Computed values

SrMoO4 (space group I41/amd, tetragonal) | r2SCAN | magnetization M 0.00 μB/atom